Calculated properties

formula	space group	system	measured	theory	result
1T-titanium ditelluride	#164	-	density = 6.26 g/cm³ (CdI2 type, X-ray diffraction)	r2SCAN+D3	volumetric mass density 6.20 g/cm³; total DOS at the Fermi energy 0.42 per eV per atom
hexagonal lanthanum oxysulfide	-	gap: HSE06, wavelength: 532, thickness: 500	refractive index = 2.2 (hexagonal, single crystal)	an independent-particle absorption spectrum (r2SCAN+rVV10, shifted to HSE06's gap)	calculated absorption onset relative to the band gap 0.53 eV; real refractive index (532 nm) 2.24; double refraction for 532 nm light 0.015